DFT results

1. Sc₆SbAs₃S₂ (P-1), point defect Vac_As (q = 0) (site 1 of 2), 36-atom cell: PBEsol density of states within about 0.4 eV of the Fermi energy 0.381 states/eV per atom
2. Ta₂MoFe(110) (Fm-3m), 4.4 Å film: PBEsol+DMFT highest long-lived on-site d-electron moment in the paramagnetic (PM) phase 0.391 Bohr magnetons, highest instantaneous on-site magnetic moment of the d electrons 1.835 Bohr magnetons, mass enhancement m*/m 1.236
3. CaPd4Zn2 (I4/mmm): PBEsol density of states within about 0.4 eV of the Fermi energy 0.394 states/eV per atom
4. Sn₃PtTe₈ (P-3m1): PBEsol D_calc 7.646 g/cm3, average nearest-neighbor distance 2.846 Å, unit-cell parameter a 8.405 Å, unit cell dimension c 5.580 Å, mean interatomic distance between platinum and its 6 nearest neighbouring atoms 2.731 Å, mean interatomic distance between tin and its 6 nearest neighbouring atoms 3.003 Å
5. Ti₂TaGe₂ (P4/mbm): AM05 (remark: doubtful: it includes the strain energy of another functional's geometry) ΔEf -0.67 eV/atom
6. MgYAu₂ (P6₃/mmc), point defect Ag_Mg, 1 in 8: r²SCAN unit-cell parameter a 4.641 Å, unit cell dimension c 9.016 Å, avg. dopant–NN distance (6 neighbors) 2.842 Å, volume change per atom -0.048 %
7. Ta₆GaSb (Pm-3), point defect Vac_Ta (q = 0), 32-atom cell: r²SCAN density of states within about 0.4 eV of the Fermi energy 0.831 states/eV per atom
8. LaCoGe₃ (I4mm), point defect Ga_Ge (5-fold site), 1 in 15: PBEsol substitution energy E_sub 0.12 eV
9. Ir₄Rh (R-3m), point defect Vac_Ir (q = 0) (next to 9 Ir and 3 Rh), 35-atom cell, Rh-rich: SevenNet-0 (machine-learned potential) formation enthalpy 1.45 eV
10. Hf₅TiC₆ (P4/mmm), point defect Y_Hf (site 3 of 3), 1 in 20: PBEsol density of states within about 0.4 eV of the Fermi energy 0.160 states/eV per atom
11. CoNiZnGe (F-43m), point defect Ge_Ni (q = 0), 32-atom cell: PBEsol density of states within about 0.4 eV of the Fermi energy 0.676 states/eV per atom, total spin magnetic moment of the cell 0.000 Bohr magnetons, largest local spin magnetic moment μ_spin 0.000 Bohr magnetons
12. BaCuCrAs2 (I-4m2), (100) surface, 4.1 Å film: HISS (remark: doubtful) conduction band minimum below the vacuum level 4.24 eV